Relaxed structures from a DFT study of F on Sb's site in Al8SbAs7 (F-43m)

They can include metastable forms and reference structures, such as a clean host or a free molecule. Learned potentials proposed many of the starting structures, and made any amorphous part.

A periodic cell (Al32As28FSb3, charge +2), relaxed in HSE06:
64
Lattice="0 11.485 0 -11.485 0 0 0 0 11.485" pbc="T T T"
As -5.746 0.002 0.005
As -0.002 5.742 0.005
Al -4.301 1.432 1.403
Al -1.434 4.296 1.403
Al -10.057 7.187 1.403
Al -7.193 10.056 1.404
Al -7.218 4.272 1.504
Al -4.278 7.211 1.504
Al -9.755 1.734 1.743
Al -1.739 9.751 1.744
As -2.879 0.034 2.893
As -5.715 2.87 2.852
As -0.041 2.873 2.897
As -2.874 5.712 2.851
As -8.619 5.774 2.852
As -11.455 8.61 2.892
As -5.777 8.615 2.851
As -8.617 11.448 2.897
Al -7.197 1.509 4.265
Al -9.98 4.292 4.265
Al -4.313 4.308 4.319
Al -7.182 7.176 4.319
Al -1.517 7.191 4.265
Al -4.298 9.972 4.265
Al -1.423 1.413 4.371
Al -10.077 10.066 4.371
As -8.585 2.904 5.728
As -2.872 2.867 5.747
As -5.745 5.744 5.74
As -8.622 8.618 5.747
As -2.905 8.584 5.728
As -0.005 0 5.787
Sb -0.009 5.74 5.789
Sb -5.749 11.48 5.789
Al -10.02 1.47 7.143
Al -1.475 10.015 7.144
Al -7.16 4.329 7.19
Al -4.332 7.157 7.191
Al -4.228 1.495 7.267
Al -1.503 4.218 7.273
Al -9.995 7.261 7.267
Al -7.272 9.986 7.272
As -8.651 0.05 8.635
As -11.44 2.838 8.634
As -5.734 2.875 8.627
As -2.875 5.735 8.629
As -8.614 5.755 8.627
As -5.754 8.615 8.629
As -0.051 8.647 8.634
As -2.842 11.439 8.633
Al -1.278 1.274 9.964
Al -7.15 1.426 10.049
Al -4.185 4.183 10.014
Al -10.064 4.339 10.048
Al -7.305 7.303 10.014
Al -10.212 10.208 9.962
Al -1.427 7.146 10.052
Al -4.343 10.063 10.051
F -0.006 0.003 10.587
As -8.614 2.876 11.45
Sb -5.745 5.743 11.445
As -2.718 2.716 11.462
As -2.877 8.613 11.451
As -8.772 8.77 11.462

A periodic cell (Al32As28FSb3, charge +1, net moment 1 μB), relaxed in HSE06 with forces of up to 0.12 eV/Å left:
64
Lattice="0 11.485 0 -11.485 0 0 0 0 11.485" pbc="T T T"
As -2.855 2.836 0.036
As -8.597 8.617 0.024
F -1.021 11.458 0.008
Al -1.543 10.178 1.293
Al -9.903 1.453 1.442
Al -1.414 4.302 1.425
Al -10.073 7.189 1.418
Al -7.13 10.04 1.43
Al -4.347 1.451 1.453
Al -7.246 4.258 1.5
Al -4.218 7.238 1.495
As -0.024 8.755 2.714
As -2.866 0.034 2.842
As -11.469 2.8 2.799
As -5.752 2.892 2.889
As -2.841 5.733 2.863
As -8.635 5.762 2.86
As -5.727 8.598 2.871
As -8.597 11.444 2.855
Al -9.986 4.224 4.225
Al -1.472 7.293 4.182
Al -4.219 9.975 4.232
Al -1.417 1.422 4.301
Al -7.244 1.501 4.255
Al -4.29 4.315 4.316
Al -7.175 7.165 4.305
Al -10.076 10.053 4.282
As -2.842 2.862 5.731
As -5.737 5.737 5.732
Sb -0.016 5.74 5.729
As -8.635 8.611 5.707
As -2.844 8.61 5.74
As -11.478 11.483 5.735
Sb -5.719 11.479 5.735
As -8.63 2.863 5.759
Al -10.074 1.427 7.191
Al -4.211 1.492 7.245
Al -7.172 4.309 7.163
Al -9.989 7.247 7.245
Al -4.292 7.154 7.155
Al -7.245 9.97 7.213
Al -1.411 10.045 7.168
Al -1.47 4.183 7.287
As -8.589 0.034 8.606
As -5.723 2.877 8.593
As -8.632 5.714 8.607
As -2.843 5.739 8.608
As -5.751 8.582 8.579
As -2.854 11.432 8.633
As -11.47 8.67 8.675
As -0.036 2.72 8.752
Al -7.126 1.434 10.037
Al -4.212 4.226 9.978
Al -10.074 4.281 10.044
Al -7.244 7.215 9.969
Al -1.417 7.167 10.049
Al -9.903 10.031 10.017
Al -4.347 10.018 10.021
Al -1.524 1.271 10.198
As -8.591 2.864 11.437
As -2.865 8.628 11.437
As -11.477 5.735 11.476
Sb -5.72 5.736 11.476
As -5.724 11.48 11.477

A periodic cell (Al32As28FSb3), relaxed in HSE06:
64
Lattice="0 11.485 0 -11.485 0 0 0 0 11.485" pbc="T T T"
As -2.875 2.863 0.036
As -8.591 8.66 0.013
F -1.27 11.462 0.012
Al -9.968 1.054 1.042
Al -1.604 10.162 1.308
Al -1.36 4.253 1.434
Al -10.049 7.211 1.398
Al -4.349 1.443 1.451
Al -7.27 4.236 1.494
Al -4.213 7.202 1.503
Al -7.111 10.007 1.465
As -11.376 2.653 2.651
As -0.024 8.763 2.708
As -8.591 11.458 2.813
As -2.883 0.031 2.875
As -5.752 2.891 2.887
As -2.807 5.707 2.858
As -8.65 5.752 2.861
As -5.696 8.571 2.901
Al -7.263 1.492 4.235
Al -10.017 4.161 4.162
Al -1.455 7.285 4.186
Al -1.363 1.437 4.253
Al -4.278 4.311 4.31
Al -7.185 7.155 4.313
Al -4.213 9.968 4.269
Al -10.048 10.069 4.261
As -8.642 2.862 5.747
As -2.811 2.859 5.707
Sb -11.459 5.745 5.727
As -5.726 5.738 5.734
As -8.645 8.608 5.719
As -11.462 11.483 5.732
Sb -5.745 11.474 5.737
As -2.807 8.614 5.764
Al -10.054 1.414 7.212
Al -4.209 1.5 7.209
Al -7.181 4.314 7.154
Al -4.276 7.16 7.16
Al -7.268 9.977 7.237
Al -1.359 10.04 7.216
Al -1.456 4.198 7.273
Al -10.016 7.309 7.309
As -8.597 0.016 8.644
As -5.698 2.899 8.572
As -8.64 5.723 8.605
As -2.809 5.765 8.612
As -5.752 8.58 8.58
As -2.875 11.433 8.607
As -0.044 2.721 8.753
As -11.378 8.82 8.816
Al -7.124 1.463 10.006
Al -4.209 4.263 9.97
Al -7.264 7.236 9.979
Al -1.361 7.218 10.036
Al -4.352 10.02 10.027
Al -10.051 4.26 10.057
Al -1.58 1.286 10.184
Al -9.97 10.427 10.415
As -2.884 8.596 11.438
As -8.596 2.826 11.455
As -11.463 5.734 11.474
Sb -5.745 5.734 11.481
As -5.738 11.482 11.475

A periodic cell (Al32As28FSb3, charge +2), relaxed in DD-RSH-CAM with forces of up to 0.22 eV/Å left:
64
Lattice="0 11.485 0 -11.485 0 0 0 0 11.485" pbc="T T T"
As -5.746 0.002 0.005
As -0.002 5.742 0.005
Al -4.301 1.433 1.402
Al -1.434 4.295 1.403
Al -10.057 7.188 1.402
Al -7.194 10.055 1.403
Al -7.219 4.27 1.505
Al -4.277 7.213 1.504
Al -9.76 1.729 1.739
Al -1.734 9.756 1.74
As -2.879 0.036 2.892
As -5.714 2.87 2.852
As -0.042 2.873 2.897
As -2.874 5.711 2.85
As -8.619 5.775 2.852
As -11.454 8.611 2.892
As -5.778 8.615 2.85
As -8.617 11.447 2.897
Al -7.198 1.51 4.263
Al -9.979 4.291 4.264
Al -4.313 4.308 4.319
Al -7.182 7.176 4.319
Al -1.518 7.192 4.263
Al -4.297 9.971 4.263
Al -1.423 1.413 4.372
Al -10.077 10.066 4.371
As -8.584 2.905 5.728
As -2.872 2.868 5.747
As -5.745 5.745 5.739
As -8.622 8.617 5.747
As -2.906 8.583 5.727
As -0.005 0 5.788
Sb -0.009 5.74 5.791
Sb -5.749 11.48 5.791
Al -10.019 1.47 7.142
Al -1.476 10.014 7.143
Al -7.16 4.33 7.19
Al -4.333 7.157 7.192
Al -4.225 1.495 7.27
Al -1.504 4.214 7.276
Al -9.994 7.264 7.27
Al -7.275 9.986 7.276
As -8.654 0.051 8.637
As -11.439 2.836 8.637
As -5.734 2.876 8.627
As -2.875 5.735 8.629
As -8.613 5.756 8.627
As -5.754 8.615 8.629
As -0.051 8.65 8.636
As -2.839 11.438 8.636
Al -1.268 1.264 9.97
Al -7.15 1.426 10.049
Al -4.181 4.18 10.014
Al -10.064 4.339 10.048
Al -7.309 7.307 10.014
Al -10.222 10.218 9.969
Al -1.427 7.146 10.052
Al -4.343 10.063 10.051
F -0.006 0.003 10.583
As -8.614 2.875 11.448
Sb -5.745 5.743 11.443
As -2.875 8.614 11.45
As -2.713 2.711 11.46
As -8.777 8.775 11.461

A periodic cell (Al32As28FSb3, charge +1, net moment 1 μB), relaxed in DD-RSH-CAM with forces of up to 0.30 eV/Å left:
64
Lattice="0 11.485 0 -11.485 0 0 0 0 11.485" pbc="T T T"
As -2.853 2.832 0.036
As -8.596 8.618 0.023
F -1.028 11.459 0.009
Al -1.536 10.189 1.282
Al -9.908 1.452 1.44
Al -1.415 4.302 1.425
Al -10.074 7.192 1.418
Al -7.129 10.04 1.431
Al -4.348 1.45 1.455
Al -7.245 4.262 1.498
Al -4.219 7.236 1.492
As -0.027 8.76 2.711
As -2.863 0.032 2.84
As -11.47 2.799 2.8
As -5.755 2.891 2.888
As -2.843 5.733 2.863
As -8.636 5.763 2.86
As -5.723 8.599 2.872
As -8.596 11.448 2.853
Al -9.99 4.227 4.226
Al -1.468 7.29 4.181
Al -4.219 9.979 4.234
Al -1.418 1.421 4.303
Al -7.243 1.5 4.26
Al -4.293 4.316 4.315
Al -7.174 7.167 4.304
Al -10.074 10.053 4.279
As -2.843 2.864 5.731
As -5.738 5.739 5.733
Sb -0.015 5.739 5.732
As -8.636 8.61 5.707
As -2.843 8.608 5.737
As -11.477 11.48 5.736
Sb -5.718 11.48 5.735
As -8.632 2.866 5.759
Al -10.073 1.426 7.192
Al -4.21 1.49 7.243
Al -7.169 4.306 7.164
Al -9.99 7.245 7.244
Al -4.293 7.156 7.155
Al -7.244 9.973 7.208
Al -1.415 10.046 7.169
Al -1.469 4.183 7.288
As -8.59 0.031 8.607
As -5.718 2.876 8.595
As -8.632 5.712 8.605
As -2.843 5.74 8.606
As -5.756 8.583 8.579
As -2.854 11.435 8.638
As -11.471 8.671 8.672
As -0.037 2.717 8.754
Al -7.127 1.434 10.036
Al -4.21 4.228 9.981
Al -10.074 4.279 10.044
Al -7.243 7.211 9.971
Al -1.418 7.168 10.049
Al -9.908 10.031 10.018
Al -4.348 10.016 10.02
Al -1.516 1.261 10.209
As -8.59 2.864 11.439
As -2.863 8.63 11.439
As -11.477 5.735 11.476
Sb -5.718 5.735 11.476
As -5.725 11.48 11.476

A periodic cell (Al32As28FSb3), relaxed in DD-RSH-CAM with forces of up to 0.25 eV/Å left:
64
Lattice="0 11.485 0 -11.485 0 0 0 0 11.485" pbc="T T T"
As -2.875 2.858 0.034
As -8.591 8.661 0.014
F -1.267 11.462 0.012
Al -9.975 1.058 1.046
Al -1.596 10.174 1.298
Al -1.365 4.256 1.429
Al -10.048 7.211 1.401
Al -4.354 1.446 1.453
Al -7.269 4.234 1.491
Al -4.214 7.197 1.498
Al -7.106 10.005 1.465
As -11.385 2.658 2.654
As -0.025 8.768 2.703
As -8.591 11.457 2.81
As -2.886 0.028 2.869
As -5.756 2.892 2.891
As -2.807 5.709 2.86
As -8.643 5.753 2.86
As -5.689 8.57 2.901
Al -7.264 1.491 4.236
Al -10.014 4.162 4.162
Al -1.45 7.285 4.185
Al -1.369 1.432 4.254
Al -4.278 4.311 4.31
Al -7.181 7.156 4.314
Al -4.215 9.973 4.274
Al -10.048 10.07 4.26
As -8.64 2.865 5.749
As -2.811 2.861 5.708
Sb -11.46 5.742 5.728
As -5.724 5.737 5.733
As -8.643 8.61 5.718
As -11.464 11.481 5.733
Sb -5.749 11.476 5.737
As -2.807 8.611 5.761
Al -10.053 1.412 7.21
Al -4.209 1.496 7.206
Al -7.177 4.316 7.155
Al -4.279 7.161 7.159
Al -7.268 9.98 7.235
Al -1.365 10.041 7.215
Al -1.454 4.195 7.276
Al -10.013 7.309 7.308
As -8.596 0.019 8.648
As -5.69 2.899 8.571
As -8.64 5.721 8.606
As -2.811 5.763 8.609
As -5.756 8.58 8.578
As -2.874 11.436 8.613
As -0.043 2.715 8.755
As -11.384 8.816 8.813
Al -7.115 1.463 10.007
Al -4.21 4.266 9.975
Al -7.264 7.234 9.98
Al -1.369 7.216 10.038
Al -4.353 10.017 10.024
Al -10.054 4.26 10.058
Al -1.571 1.275 10.195
Al -9.975 10.424 10.411
As -2.885 8.601 11.442
As -8.596 2.822 11.452
As -11.464 5.739 11.474
Sb -5.75 5.733 11.481
As -5.733 11.479 11.476

A periodic cell (Al32As28FSb3, charge +1, net moment 1 μB), relaxed in HSE06 with forces of up to 0.11 eV/Å left:
64
Lattice="0 11.485 0 -11.485 0 0 0 0 11.485" pbc="T T T"
As -8.696 2.79 0.023
As -0.004 5.737 0.004
As -2.814 8.677 0.017
As -5.751 11.476 0.005
Al -4.302 1.421 1.417
Al -1.433 4.287 1.419
Al -10.066 7.192 1.413
Al -7.206 10.053 1.418
Al -7.263 4.227 1.485
Al -4.245 7.242 1.488
Al -10.059 1.431 1.584
Al -1.454 10.033 1.572
As -5.728 2.872 2.848
As -8.623 5.761 2.848
As -5.771 8.609 2.85
As -2.87 0.022 2.886
As -0.041 2.859 2.897
As -2.883 5.714 2.851
As -11.465 8.617 2.889
As -8.629 11.45 2.898
Al -7.216 1.498 4.247
Al -9.992 4.27 4.247
Al -1.512 7.204 4.245
Al -4.281 9.977 4.245
Al -4.319 4.303 4.319
Al -7.182 7.168 4.312
Al -1.449 1.428 4.357
Al -10.058 10.039 4.357
As -8.596 2.891 5.725
As -5.75 5.739 5.744
As -2.903 8.584 5.723
As -2.884 2.872 5.767
Sb -0.014 5.733 5.762
As -8.612 8.601 5.762
Sb -5.747 11.477 5.762
As -0.008 11.479 5.761
Al -10.03 1.451 7.141
Al -1.466 10.016 7.14
Al -7.169 4.316 7.19
Al -4.329 7.157 7.191
Al -4.253 1.487 7.265
Al -1.503 4.237 7.27
Al -9.999 7.23 7.258
Al -7.245 9.983 7.263
As -8.639 0.029 8.621
As -11.453 2.841 8.623
As -5.752 2.866 8.641
As -8.621 5.734 8.638
As -2.879 5.742 8.643
As -5.747 8.605 8.642
As -0.041 8.627 8.622
As -2.852 11.442 8.623
Al -1.297 1.284 9.961
Al -4.204 4.19 10.024
Al -7.291 7.274 10.024
Al -10.2 10.186 9.952
Al -7.186 1.425 10.071
Al -10.058 4.298 10.07
Al -1.438 7.171 10.073
Al -4.317 10.048 10.068
F 0.001 11.473 10.451
As -2.737 2.726 11.466
Sb -5.743 5.732 11.482
As -8.759 8.749 11.452

A periodic cell (Al32As28FSb3, charge +1, net moment 1 μB), relaxed in DD-RSH-CAM with forces of up to 0.22 eV/Å left:
64
Lattice="0 11.485 0 -11.485 0 0 0 0 11.485" pbc="T T T"
As -8.694 2.793 0.023
As -0.004 5.736 0.004
As -2.812 8.675 0.016
As -5.752 11.48 0.004
Al -4.3 1.423 1.413
Al -1.435 4.285 1.415
Al -10.065 7.192 1.411
Al -7.207 10.052 1.413
Al -7.263 4.225 1.491
Al -4.245 7.244 1.491
Al -10.055 1.433 1.585
Al -1.458 10.031 1.574
As -5.725 2.868 2.849
As -2.881 5.715 2.849
As -8.624 5.762 2.848
As -5.773 8.611 2.849
As -2.87 0.027 2.886
As -0.045 2.858 2.894
As -11.464 8.617 2.886
As -8.628 11.445 2.895
Al -7.22 1.5 4.244
Al -9.99 4.265 4.243
Al -1.516 7.208 4.243
Al -4.277 9.974 4.242
Al -4.32 4.306 4.316
Al -7.182 7.167 4.312
Al -1.447 1.428 4.359
Al -10.059 10.039 4.356
As -8.594 2.894 5.727
As -5.751 5.737 5.744
As -2.904 8.583 5.727
As -2.886 2.873 5.763
Sb -0.013 5.735 5.764
As -8.613 8.601 5.758
Sb -5.747 11.476 5.764
As -0.005 11.479 5.763
Al -10.03 1.454 7.141
Al -1.468 10.017 7.14
Al -7.169 4.316 7.194
Al -4.33 7.154 7.192
Al -4.246 1.489 7.27
Al -1.505 4.23 7.273
Al -9.996 7.236 7.265
Al -7.252 9.979 7.268
As -8.642 0.031 8.622
As -11.452 2.838 8.627
As -5.75 2.865 8.642
As -8.62 5.735 8.64
As -2.878 5.741 8.643
As -5.744 8.607 8.641
As -0.045 8.631 8.624
As -2.851 11.438 8.629
Al -1.282 1.267 9.967
Al -4.197 4.184 10.023
Al -7.297 7.284 10.021
Al -10.213 10.199 9.957
Al -7.188 1.426 10.07
Al -10.058 4.298 10.069
Al -1.437 7.169 10.072
Al -4.317 10.046 10.072
F -11.483 11.472 10.442
As -2.728 2.717 11.461
Sb -5.746 5.734 11.477
As -8.768 8.756 11.451
